Q: What does DFT-PBE give for ordered Na0.75Li0.25Cl [Pm-3m] (remark: doubtful: the cell and its end members may not have kept one structure)?
A: The energy of mixing ΔE_mix (reference states: NaCl and LiCl, both in space group Fm-3m) is 25.86 meV/atom.